{"formula": "perovskite KTaO3", "case": "(001) film at 0% biaxial strain, space group Pm-3m", "xc": "r²SCAN+rVV10", "remark": "not checked against measurements", "strain energy relative to the stress-free cell [meV per formula unit]": 0.0, "mean in-plane stress (positive if tensile) [GPa]": 0.0}
{"formula": "bare monoclinic HfO2(-111)", "case": "reaction AlMe3 → AlMe2* + Me* (dissociative adsorption), 1.31 nm² cell", "xc": "r²SCAN+rVV10", "remark": "so low a frequency is only rough", "lower bound on the transition state's imaginary frequency [cm-1]": 150}
{"formula": "NH3-assisted hydrolysis of the Ge–Si bond in the SiGe cluster model Ge(SiH3)(OH)2-SiH3 in aqueous solution", "case": "3 further explicit waters, etchant at 1 mol/L, associative path", "xc": "LC-ωPBE-D3(BJ)/SMD//B3LYP-D4", "remark": "this method missed its lab check; in ωB97M-V/SMD it lies below a neighboring minimum, so is no barrier from that side", "Gibbs energy of the first transition state relative to the separated reactants (Ge-O forms and H transfer, 25 °C) [kJ/mol]": 48.6}
{"formula": "neutral Si atom interacting with a neutral In atom in vacuum", "case": "lowest electronic state found, relative to the separate atoms", "xc": "scalar-relativistic ωB97M-V", "remark": "not checked against measurements", "interaction energy (0.6 Å apart) [eV]": 745.7, "interaction energy (0.7 Å apart) [eV]": 461.3, "interaction energy (0.8 Å apart) [eV]": 284.9, "interaction energy (0.9 Å apart) [eV]": 174.7, "interaction energy (1 Å apart) [eV]": 109.2, "interaction energy (1.1 Å apart) [eV]": 70.04}
{"formula": "glassy InGaZnO4", "case": "In atom (neighbours O at 2.08, 2.14, 2.18, 2.19 and 2.27 Å; H at 1.90 Å; nearest metal Ga at 2.98 Å; 1.9 Å from the defect) at an O vacancy holding two H (charge 0; as two H on metals; the missing O was bonded to 3 In and 1 Zn; nearest metals In at 1.8 Å, Zn at 2.0 Å, In at 2.2 Å, In at 2.6 Å and Ga at 3.5 Å)", "xc": "HSE06 ΔSCF on r²SCAN geometries", "remark": "not checked against measurements; a learned potential made the glass; includes a lasting rearrangement of the glass", "core-level In 3d binding-energy shift (relative to its element's mean in the defect-free film) [eV]": -0.14}
{"formula": "β-Si3N4", "case": "point defect Cr_Si, charge 0, spin 1, about Cs symmetry, nucleus: Cr with 4 N at 1.79 to 1.84 Å, part of the defect and with the most spin", "xc": "DD-PBE0 on HSE06 geometries", "remark": "transition-metal guests' couplings missed their lab check; the orbital term is left out, and may be large", "isotropic ⁵³Cr hyperfine coupling a [MHz]": 20.5, "axial ⁵³Cr hyperfine coupling b (A∥ = a + 2b) [MHz]": 4.96}
{"formula": "(101) face of α-cristobalite (SiO2) bearing 4.9 silicon–hydrogen bonds per square nanometer", "case": "reaction aniline → NHPh* + H* (by N-H scission, opening one of the surface's Si-O bonds), 1.63 nm² cell, gas at 10 Pa", "xc": "transition-state theory on HSE06-D3(BJ)//r²SCAN+rVV10", "remark": "r2SCAN+rVV10 missed its lab check on sticking probabilities; with estimated vibrations", "log10 of the rate constant of the reaction from the adsorbed state in s⁻¹ (250 °C)": -6.4}
{"formula": "La-doped polar orthorhombic ZrO2 (Pca2₁) with La on 6.25% of cation sites and charge-compensating vacancies on 1.56% of O sites", "case": "(001) film at -2% biaxial strain, one quasi-random Zr30La2O63 cell, single domain, axis 1 the long one and 3 along the polarization as counted from fluorite", "xc": "DFT-LDA", "remark": "not checked against measurements; functionals disagree widely", "piezoelectric constant d33,f of a clamped film (along its normal) [pm/V]": -3.91}
{"formula": "neutral complex [Hf(C2H4NO2)2(OH)2(H2O)] in water", "case": "pentagonal bipyramidal, singlet, ligand bound by 2 amine N and 2 carboxyl O; ligand, in any protonation state: glycinate", "xc": "ωB97M-V/SMD//B3LYP-D4 with no outer waters", "HOMO energy [eV]": -10.216, "LUMO energy (may be a diffuse state) [eV]": 0.655, "continuum solvation energy [kJ/mol]": -224.0, "dipole moment [D]": 12.18}
{"formula": "amorphous mixed oxide of indium, gallium and zinc in the atomic proportions 3:1:2", "case": "Zn atom (bonded to 4 O; 3.71 Å from the defect) at an O vacancy holding one H (charge +1; as H on metal; the missing O was bonded to 3 In and 1 Ga; nearest metals In at 2.0 Å, In at 2.2 Å, In at 2.3 Å, Ga at 2.8 Å and Zn at 3.2 Å)", "xc": "LAK on r²SCAN geometries", "remark": "such values missed their lab check; a learned potential made the glass", "quadrupole coupling C_Q of ⁶⁷Zn [MHz]": 33.0}
{"formula": "Si3N4/GaN stack with interfaces on the polar GaN faces", "case": "N atom (bonded to 3 Si at 1.69 to 2.14 Å; 2.7 Å from the defect's centre; 3.4 Å into the amorphous Si3N4 from the interface at the Ga face (0001) of GaN) at an N vacancy (charge -1; 3.7 Å into the amorphous Si3N4 from the interface at the Ga face (0001) of GaN) in a stack", "xc": "HSE06 hybrid DFT", "remark": "one small model of the interface; includes a wider rearrangement of the stack; atoms move off their sites", "intrinsic-atomic-orbital (IAO) charge of N (ground state) [e]": -1.10}
{"formula": "Co vacancy on Si-terminated fluorite CoSi2(311)", "case": "ideal cut, lowest-energy termination", "xc": "RPBE + transition-state theory with r²SCAN vibrations", "remark": "the same calculation in r2SCAN missed its lab check on pure metals' adatoms; the vibrations may not be converged with the k-points; a lower path may exist; a lower form of the defect may exist; may depend on the cell's size; this ideal face wouldn't be stable in equilibrium", "log10 of the defect's own diffusion coefficient in cm²/s at 300 °C (along [0-11])": -10.2}
{"formula": "gas-phase dissociative ionization e⁻ + Sn(NHMe)(NEtMe) → Sn(NEtMe) + NHMe⁺ (rearranged) + 2 e⁻", "xc": "B2GP-PLYP-D3(BJ)//ωB97X-D3(BJ)", "remark": "not checked against measurements", "thermochemical threshold energy at 0 K [eV]": 8.86}
{"formula": "Ta", "sg": "No. 229", "case": "under a constant hydrostatic pressure of 4 GPa, in tension along [100], other stresses relaxed, stress and strain counted from the hydrostatic state", "xc": "RPBE", "remark": "not checked against measurements", "ideal tensile strength (first peak of the true stress) [GPa]": 13.4, "engineering tensile strain at the peak stress [%]": 16.6}
{"formula": "ZrO2, tetragonal, S.G. P42/nmc", "case": "clamped to the polar phase's (001) plane at -1% biaxial strain, in its own lowest orientation", "xc": "r²SCAN+rVV10", "mean Born effective charge of Zr [e]": 5.45, "mean Born effective charge of O [e]": -2.73}
{"formula": "amorphous In-Ga-Zn oxide (In:Ga:Zn = 3:1:1)", "case": "O atom (bonded to 4 In; 2.87 Å from the defect) at an O vacancy holding two H (charge +2; as one H on metal and a hydroxyl; the missing O was bonded to 3 In and 1 Ga; nearest metals Ga at 1.7 Å, In at 2.3 Å, In at 2.6 Å, In at 2.9 Å and In at 3.3 Å)", "xc": "r2SCAN meta-GGA", "remark": "such values missed their lab check; a learned potential made the glass", "quadrupole coupling C_Q of ¹⁷O [MHz]": 3.40, "field-gradient asymmetry η": 0.87}